Simulation summary

compound, symmetry, system, theory, volume [Å³ per atom]
Zr2Ir3Cd2, "R-3m, No. 166", -2.4% uniaxial deformation along [1-100], PBEsol, 18.3